Computed values

* Ti3Co3Ge2Si (P-6): PET-OMat-S (machine-learned potential) Hill-averaged shear modulus G_H 80.39 GPa, aggregate Young's modulus Y (VRH) 208.0 GPa, elastic stiffness constant C11 260.4 GPa, elastic stiffness constant C12 107.0 GPa, elastic stiffness constant C13 132.8 GPa, elastic stiffness constant C33 246.6 GPa
* Hg4TeSeS2 (Fmm2, orthorhombic), on the lattice of In4TeSeS2: PBEsol average nearest-neighbor distance 2.664 Å, avg. 1NN shell distance (Hg site) 3.110 Å